Simulation summary

rVV10 predicts that a freestanding sheet of tetragonal ThOPo (P4/nmm, no. 129) (1 layer thick) has a hole mass (harmonic mean over directions) of 0.252 m_e.
DFT-PBEsol predicts that Pd2Sn (Pnma) has a density of states within about 0.4 eV of the Fermi level of 0.350 states/eV per atom.
DFT-r2SCAN gives a (100)-oriented surface of orthorhombic HgZnS2 (Pmn21, no. 31) (9.8 Å thin film) a surface energy of 0.35 J/m2.
DD-PBE0 predicts that hexagonal Bi2Ge3O9 (P63/m, no. 176) has a calculated widest gap near the Fermi level of 5.348 eV and a calculated gap between filled and empty levels of 5.348 eV.
DFT-r2SCAN predicts that a (10-10)-oriented surface of rhombohedral CoPt3 (R-3m, no. 166) (7.8 Å thin film) has a surface energy of 2.03 J/m2.
DFT-PBEsol predicts that a thin film exposing the (0001) face of Gd2O3 (~12 Å thick, outermost O replaced by S) has an ionization potential of 7.26 eV.
DFT-PBEsol predicts that a neutral Sc vacancy (V_Sc) in tetragonal YScRhPt (P4mm, no. 99) (32-atom cell, μ_i = μ_i(pure element)) has a formation energy of 3.38 eV.
TASK gives a (100)-oriented surface of tetragonal KCaAs (P4/nmm, no. 129) (12.7 Å thin film) an electron affinity of 0.52 eV.